DFT results

According to rev-vdW-DF2, an ordered monolayer of the phosphonic acid C6H6F9O3P (R-PO(OH)2 → RPO3H* + H*, R = 1H,1H,2H,2H-perfluorohexyl, H* on a surface anion) on pristine anatase TiO2(101) (packing density 2.07 molecules/nm², 2 per supercell) (remark: this kind of calculation missed its lab check) has a monolayer thickness (from the uncoated surface's top atom to the molecules', not counting H) of 6.5 Å.